DFT results

La3ThPa2N6 [C2/m, no. 12] | r2SCAN | resistivity times mean free path along worst axis: 25.7 ×10⁻¹⁶ Ω m²